Compound & Symmetry & System & Functional & Result \\
\hline
hexagonal Nb3MnS6 & P6_322 & - & DFT-r2SCAN & near-Fermi-level density of states (DOS, window half-width ≈ 0.4 eV) 0.345 states/eV per atom; DOS spin polarization near E_F 47.35 %; largest local spin magnetic moment μ_spin 4.243 μ_B \\
monoclinic Ba5TaN4F2 & Cm & N-site S (SN) (4-fold site), site fraction 1/12 & BEEF-vdW & near-Fermi-level density of states (DOS, window half-width ≈ 0.4 eV) 0.233 states/eV per atom \\